Task: estimate the transition-state theory with Eckart tunneling on ωB97M-V//ωB97X-D3(BJ) result for the gas-phase reaction Si(CH3)3(NHSi(CH3)3) + cyclo[OSiH2OSiH2OSiH2] → Si(CH3)3(NHSiH2OSiH2OSiH2OSi(CH3)3) (second reactant: a molecular model of a siloxane ring of three Si; surface modeled: silica) (remark: not checked against measurements).
Answer: log10 of the per-collision reaction probability at 100 °C in the high-pressure limit -22.6, log10 of the per-collision reaction probability at 200 °C in the high-pressure limit -19.5, log10 of the per-collision reaction probability at 300 °C in the high-pressure limit -17.4 and log10 of the per-collision reaction probability at 400 °C in the high-pressure limit -15.9

Q: What does PBEsol on HSE06 geometries give for an O vacancy (charge +2; 4.8 Å into the amorphous Al2O3 from the interface at the Ga face (0001) of GaN; nearest its centre are Al at 2.0 Å, O at 2.5 Å and O at 2.6 Å) in a stack of Al2O3/GaN(0001) interface (remark: atoms' shifts narrowly missed their lab check; one small model of the interface; the glass has partly ordered; includes a wider rearrangement of the stack)?
A: The initial-state contribution to the defect-induced Al 2p binding-energy shift of an atom 2.0 Å from the defect's center is 1.73 eV, the initial-state contribution to the defect-induced O 1s binding-energy shift of an atom 2.5 Å from the defect's center is 0.53 eV, the initial-state contribution to the defect-induced O 1s binding-energy shift of an atom 2.6 Å from the defect's center is 1.29 eV, the initial-state ΔBE(O 1s) due to the defect (single atom, lower ΔBE of 2 site types 2.8 Å from defect center) is 0.66 eV, the defect-induced ΔEB(O 1s) (initial state, one atom 2.8 Å from the defect center, higher of 2 distinct values there) is 0.94 eV and the defect-induced Al 2p XPS binding energy shift in the initial-state approximation, averaged over 2 atoms located 2.9 Å from the center of the defect is 0.26 eV.